First-principles data

[r²SCAN+rVV10] Cs3Co2Al4F21 (Cmcm): ΔEf = -3.30 eV atom⁻¹
[r²SCAN+rVV10] ZnMn2F6 (Immm): ΔEf = -2.75 eV atom⁻¹
[r²SCAN+rVV10] K4HfMn2As4 (I-42m): ΔEf = -0.71 eV atom⁻¹
[r2SCAN meta-GGA] Y2RhPt4Si3 (Ibam): ΔEf = -1.17 eV atom⁻¹
[r²SCAN+U+rVV10] Na3MnThCl9 (R-3): ΔEf = -2.12 eV atom⁻¹
[r2SCAN meta-GGA] RuRhGaGe2 (P-4c2): ΔEf = -0.42 eV atom⁻¹
[r2SCAN meta-GGA] Mg2AlB2 (P-6m2): ΔEf = -0.08 eV atom⁻¹
[r²SCAN+rVV10] Li3MoO4(OH) (R3m): ΔEf = -2.08 eV atom⁻¹
[r2SCAN meta-GGA] NaBiCu2O4 (Cmcm): ΔEf = -1.07 eV atom⁻¹
[r2SCAN meta-GGA] Ba3TeO6 (Fm-3m): ΔEf = -2.44 eV atom⁻¹
[HSE06 hybrid DFT] Hg2InF5 (C2/m): ΔEf = -1.95 eV atom⁻¹
[r2SCAN meta-GGA] CsTlSn (P-43m): ΔEf = 0.00 eV atom⁻¹